- CrB-type calcium monosilicide [#63]: r2SCAN (remark: doubtful) mean magnitude of the group velocity on the Fermi surface 3.572 10⁵ m/s
- L11 CuPt [#166], +3% equibiaxial strain in (0001): PBEsol mean magnitude of the group velocity on the Fermi surface 6.262 10⁵ m/s, Drude plasma energy ħω_p averaged over directions 6.536 eV, ħω_p,ab 7.334 eV, intraband plasma frequency ω_p (E ∥ c) 4.538 eV, ρ × λ (directional average) 8.678 10⁻¹⁶ Ω m², (ρλ)_ab 6.890 10⁻¹⁶ Ω m²
- CsCl-type cobalt monoaluminide: WC (remark: doubtful) mean magnitude of the group velocity on the Fermi surface 2.970 10⁵ m/s
- B11 AgTi, +1.5% equibiaxial strain in (001): revPBE (remark: doubtful) mean magnitude of the group velocity on the Fermi surface 2.931 10⁵ m/s, strain energy 3.765 meV per atom
- hexagonal close-packed lutecium: r2SCAN mean magnitude of the group velocity on the Fermi surface 3.012 10⁵ m/s, Drude plasma energy ħω_p averaged over directions 4.094 eV, ħω_p,ab 3.412 eV, intraband plasma frequency ω_p (E ∥ c) 5.197 eV, ρ × λ (directional average) 10.14 10⁻¹⁶ Ω m², (ρλ)_ab 15.45 10⁻¹⁶ Ω m²
- L12 Ga3Sc [#221], constrained to the ScAl3 lattice: PBE (remark: doubtful) mean magnitude of the group velocity on the Fermi surface 6.345 10⁵ m/s
- alpha-zirconium [#194], -1.2% uniaxial deformation along [11-20]: PBEsol (remark: doubtful) mean magnitude of the group velocity on the Fermi surface 2.961 10⁵ m/s
- LaIn3 [Pm-3m]: PBE (remark: doubtful) mean magnitude of the group velocity on the Fermi surface 6.642 10⁵ m/s
- L11 CuNi: PBEsol mean magnitude of the group velocity on the Fermi surface 3.476 10⁵ m/s, Drude plasma energy ħω_p averaged over directions 5.471 eV, ħω_p,ab 5.877 eV, ρ × λ (directional average) 6.826 10⁻¹⁶ Ω m², (ρλ)_ab 5.739 10⁻¹⁶ Ω m², ρ × λ parallel to the c axis 10.98 10⁻¹⁶ Ω m²
- InBNAs [#160]: LDA mean magnitude of the group velocity on the Fermi surface 9.683 10⁵ m/s
- L12 trinickel silicide, at 6 GPa: AM05 mean magnitude of the group velocity on the Fermi surface 1.689 10⁵ m/s
- B2 IrAl [Pm-3m]: PBE mean magnitude of the group velocity on the Fermi surface 4.365 10⁵ m/s, shear modulus (VRH average) 89.33 GPa, VRH-averaged elastic modulus E 237.2 GPa, c11 301.1 GPa, c12 194.3 GPa, c44 126.0 GPa
- CsCl-type CaPd: r2SCAN (remark: doubtful) mean magnitude of the group velocity on the Fermi surface 4.994 10⁵ m/s
- ε-titanium(II) hydride [#139]: PBEsol (remark: doubtful) mean magnitude of the group velocity on the Fermi surface 2.405 10⁵ m/s
- hcp rhenium: WC (remark: doubtful) mean magnitude of the group velocity on the Fermi surface 5.197 10⁵ m/s
- hexagonal nickel monoselenide: RPBE (remark: doubtful) mean magnitude of the group velocity on the Fermi surface 4.122 10⁵ m/s